First-principles data

gamma′-Ni3Al [Pm-3m, no. 221] by WC (remark: doubtful: the smearing may have much effect on the result) -> net magnetization 0.16 Bohr magnetons per atom [measured: saturation moment per atom 0.0575 μB (L12)]